[binary-encounter-Bethe (BEB) theory on Hartree-Fock orbitals with an ωB97M-V threshold] gaseous InCl3(CO), name: carbonyltrichloroindium (remark: this method missed its lab check): peak electron-impact total ionization cross section (TICS) = 14.9 Å²